First-principles data

## 4H-silicon carbide, Mg incorporated on the Si sublattice paired with Cl incorporated on the C sublattice, 4H polytype, charge 0, spin 1/2, on the hexagonal site of C and the quasi-cubic site of Si, about C1 symmetry, nucleus: C with 4 Si at 1.88 to 1.90 Å, 4.39 Å from the atom with the most spin
PBEsol on HSE06 geometries results
¹³C Fermi contact term a: 23.2 MHz
b(¹³C) (where A∥ = a + 2b): 1.40 MHz
spin density integrated over the atom's Voronoi cell: 0.015 electrons